Within rev-vdW-DF2//r²SCAN+rVV10, the removal of one surface atom as SiH3(g) on H-terminated 4H-SiC(000-1) (one H per top C atom) after adsorption of 6.1 H per nm² (0.98 nm² surface cell) (remark: not checked against measurements; a rebuilt layer, which a real surface needn't reach; an upper bound; on the hexagonally stacked one of this polytype's two terraces) is found to have an energy required for removal at the least strongly held site found, any ligands being taken from the surface of 3.53 eV. The removal of one surface atom as GeCl(g) on Ge(100)-(2×1), with one Cl on each dimer atom, after adsorbing 12.5 O per nm² (1.28 nm² cell) was studied in RPBE//r²SCAN+rVV10 (remark: not checked against measurements; a rebuilt layer, which a real surface needn't reach; an upper bound), where its energy required for removal at the least strongly held site found, any ligands being taken from the surface equals 2.79 eV. The removal of one surface atom as GaCl3(g) on Cl-covered GaAs(110) at a coverage of 17.7 Cl atoms/nm², starting from the clean surface (1.35 nm² surface cell) was studied in HSE06//r²SCAN+rVV10 (remark: not checked against measurements; a rebuilt layer, which a real surface needn't reach; an upper bound), where its energy required for removal at the least strongly held site found, any ligands being taken from the surface equals 0.05 eV. The removal of one surface atom as SiF4(g) on (0001) surface of α-quartz SiO2 with 9.7 F per nm², then 5.6 HF per nm² adsorbed (1.44 nm² surface cell) was studied in rev-vdW-DF2//r²SCAN+rVV10 (remark: not checked against measurements; a rebuilt layer, which a real surface needn't reach; an upper bound), where its energy required for removal at the least strongly held site found, any ligands being taken from the surface equals 0.60 eV. The removal of one surface atom as WF6(g) on F-adsorbed W(100) (θ = 30.0 F/nm², initially adsorbate-free surface) (0.80 nm² surface cell) was studied in r²SCAN+rVV10 (remark: not checked against measurements; a rebuilt layer, which a real surface needn't reach; an upper bound; r2SCAN+rVV10's magnetism here may be an artefact), where its energy required for removal at the least strongly held site found, any ligands being taken from the surface equals 0.81 eV. Within r²SCAN+rVV10, the removal of one surface atom as PO(g) on initially bare InP(110), after adsorbing 4.1 O per nm² (1.47 nm² cell) (remark: not checked against measurements; a rebuilt layer, which a real surface needn't reach; an upper bound) is found to have an energy required for removal at the least strongly held site found, any ligands being taken from the surface of 5.22 eV. Within rev-vdW-DF2//r²SCAN+rVV10, the removal of one surface atom as ZrF(g) on ZrN(100), bare before modification, with each of 4.8 N per nm² replaced by 3 F (0.84 nm² surface cell) (remark: not checked against measurements; a rebuilt layer, which a real surface needn't reach; an upper bound) is found to have an energy required for removal at the least strongly held site found, any ligands being taken from the surface of 5.07 eV. Within RPBE//r²SCAN+rVV10, the removal of one surface atom as H2O(g) on clean (110) surface of rutile-phase SnO2 following HF adsorption to a coverage of 2.3 molecules/nm² (1.29 nm² surface cell) (remark: not checked against measurements; an upper bound; sensitive to the slab's thickness) is found to have an energy required for removal at the least strongly held site found, any ligands being taken from the surface of 2.77 eV. The removal of one surface atom as Co(g) on initially bare Co(0001), after adsorbing 1.6 H per nm² (0.63 nm² cell) was studied in RPBE//r²SCAN+rVV10 (remark: not checked against measurements; an upper bound; its electronic state is in doubt), where its energy required for removal at the least strongly held site found, any ligands being taken from the surface equals 5.49 eV. Within HSE06//r²SCAN+rVV10, the removal of one surface atom as SiH4(g) on initially bare Si0.5Ge0.5(100), with buckled dimers (p(2×2)), after adsorbing 9.8 H per nm² (1.23 nm² cell) (remark: not checked against measurements; a rebuilt layer, which a real surface needn't reach; an upper bound; one random arrangement of the alloy) is found to have an energy required for removal at the least strongly held site found, any ligands being taken from the surface of 3.18 eV. The removal of one surface atom as H2O(g) on clean (110) surface of rutile-phase GeO2 following HBr adsorption to a coverage of 3.7 molecules/nm² (1.07 nm² surface cell) was studied in r²SCAN+rVV10 (remark: not checked against measurements; an upper bound; sensitive to the slab's thickness), where its energy required for removal at the least strongly held site found, any ligands being taken from the surface equals 3.47 eV. The removal of one surface atom as Ru(g) on I-adsorbed Ru(10-10) (θ = 1.1 I/nm², initially adsorbate-free surface) (0.92 nm² surface cell) was studied in r²SCAN+rVV10 (remark: not checked against measurements; an upper bound; its electronic state is in doubt; r2SCAN+rVV10's magnetism here may be an artefact), where its energy required for removal at the least strongly held site found, any ligands being taken from the surface equals 7.82 eV. Within r²SCAN+rVV10, the removal of one surface atom as H2O(g) on hydroxylated (111) surface of bixbyite Y2O3 with 3.1 bridging OH groups per nm², following adsorption of 1.0 HCl per nm² (1.94 nm² surface cell) (remark: not checked against measurements; a rebuilt layer, which a real surface needn't reach; an upper bound) is found to have an energy required for removal at the least strongly held site found, any ligands being taken from the surface of 2.02 eV. The removal of one surface atom as ZrF4(g) on fluorinated monoclinic ZrO2(001), with 7.5 bridging F per nm², after replacing 5.6 O per nm² by 2 F each (1.07 nm² cell) was studied in r²SCAN+rVV10 (remark: not checked against measurements; an upper bound), where its energy required for removal at the least strongly held site found, any ligands being taken from the surface equals 3.69 eV. The removal of one surface atom as NH3(g) on GaN(0001), with NH2 on three in four of the top Ga atoms and NH3 on the rest, after adsorbing 1.9 HF per nm² (1.05 nm² cell) was studied in rev-vdW-DF2//r²SCAN+rVV10 (remark: not checked against measurements; an upper bound; the polar slab has an unscreened field), where its energy required for removal at the least strongly held site found, any ligands being taken from the surface equals 0.29 eV. The removal of one surface atom as SrF2(g) on tetragonal SrTiO3(001) with a TiO2 top layer, originally bare, after O-to-F substitution of 0.8 O per nm² at 2 F per replaced O (1.21 nm² surface cell) was studied in rev-vdW-DF2//r²SCAN+rVV10 (remark: not checked against measurements; an upper bound), where its energy required for removal at the least strongly held site found, any ligands being taken from the surface equals 5.34 eV.